Calculated properties

Formula & Space group & Method & Result \\
\hline
C9H10BrIO & P-1, No. 2 & r²SCAN+rVV10 & O-site V$_{zz}$ -17.0 ×10²¹ V/m²; (V$_{xx}$ − V$_{yy}$)/V$_{zz}$ at the O site 0.80; O quadrupolar coupling constant C$_{Q}$ (absolute value) 10.5 MHz; max. NQR freq. (O) 2.87 MHz; I-site V$_{zz}$ -137 ×10²¹ V/m²; (V$_{xx}$ − V$_{yy}$)/V$_{zz}$ at the I site 0.63 \\
Sr3AtO6 & R-3 & r2SCAN meta-GGA & Sr-site V$_{zz}$ -3.45 ×10²¹ V/m²; (V$_{xx}$ − V$_{yy}$)/V$_{zz}$ at the Sr site 0.52; Sr quadrupolar coupling constant C$_{Q}$ (absolute value) 25.5 MHz; max. NQR freq. (Sr) 4.15 MHz \\
monoclinic Sn$_{2}$Ni$_{2}$Sb & P2$_{1}$/m, No. 11 & r2SCAN meta-GGA & Sb-site V$_{zz}$ -7.84 ×10²¹ V/m²; (V$_{xx}$ − V$_{yy}$)/V$_{zz}$ at the Sb site 0.39; Sb quadrupolar coupling constant C$_{Q}$ (absolute value) 103 MHz; max. NQR freq. (Sb) 30.0 MHz \\
monoclinic RuLaBa$_{2}$O$_{6}$ & C2/m, No. 12 & r2SCAN meta-GGA & Ba-site V$_{zz}$ -3.27 ×10²¹ V/m²; (V$_{xx}$ − V$_{yy}$)/V$_{zz}$ at the Ba site 0.86; Ba quadrupolar coupling constant C$_{Q}$ (absolute value) 18.7 MHz; max. NQR freq. (Ba) 10.4 MHz; La-site V$_{zz}$ -2.55 ×10²¹ V/m²; (V$_{xx}$ − V$_{yy}$)/V$_{zz}$ at the La site 0.90 \\
Tl2Pd2US4 & C2/m & r2SCAN meta-GGA & Tl-site V$_{zz}$ -16.6 ×10²¹ V/m²; (V$_{xx}$ − V$_{yy}$)/V$_{zz}$ at the Tl site 0.12 \\
ScTiAu6 & Pmm2 & r2SCAN meta-GGA & Sc-site V$_{zz}$ 0.60 ×10²¹ V/m²; (V$_{xx}$ − V$_{yy}$)/V$_{zz}$ at the Sc site 0.46; Sc quadrupolar coupling constant C$_{Q}$ (absolute value) 3.18 MHz; max. NQR freq. (Sc) 0.666 MHz; Ti-site V$_{zz}$ -1.56 ×10²¹ V/m²; (V$_{xx}$ − V$_{yy}$)/V$_{zz}$ at the Ti site 0.06 \\
Rb3Cu2HgF9 & C2 & r²SCAN+U & Cu-site V$_{zz}$ -23.6 ×10²¹ V/m²; (V$_{xx}$ − V$_{yy}$)/V$_{zz}$ at the Cu site 0.54; Cu quadrupolar coupling constant C$_{Q}$ (absolute value) 125 MHz; max. NQR freq. (Cu) 65.7 MHz \\
NbWB2 & Amm2 & r2SCAN meta-GGA & Nb-site V$_{zz}$ 0.92 ×10²¹ V/m²; (V$_{xx}$ − V$_{yy}$)/V$_{zz}$ at the Nb site 0.28; Nb quadrupolar coupling constant C$_{Q}$ (absolute value) 7.09 MHz; max. NQR freq. (Nb) 1.17 MHz; W-site V$_{zz}$ -7.05 ×10²¹ V/m²; (V$_{xx}$ − V$_{yy}$)/V$_{zz}$ at the W site 0.77 \\